DFT results

MoAs (molybdenum monoarsenide) (space group P-6m2, No. 187) was studied in DFT (r2SCAN), where its states at the Fermi level equals 0.42 per eV per atom.